First-principles data

amorphous InGaZnO₄ with a low mass density of 5.24 g cm⁻³, H atom (neighbours In at 1.75 Å (which has 5 O); nearest O at 2.59 and 2.74 Å) at interstitial H (charge -1; as H on metal; nearest metals In at 1.7 Å, Ga at 2.7 Å, Zn at 3.0 Å, Zn at 3.3 Å and Ga at 3.5 Å)
functional: r2SCAN
remark: such values missed their lab check, which had only other elements; a learned potential made the glass; usually not the lowest form at this charge
²H C_Q: 0.057 MHz
asymmetry η_Q of the quadrupole coupling tensor: 0.06